Calculated properties

| Formula | Symmetry | Functional | Density [g/cm³] | Energy above competing phases [meV/atom] | Cohesive energy [eV/atom] | States at Fermi level [per eV per atom] |
|---|---|---|---|---|---|---|
| Cu<sub>3</sub>VS<sub>3</sub> (copper vanadium sulfide) | P2 | r2SCAN+rVV10 | 4.71 | 70 | 4.39 | 0.16 |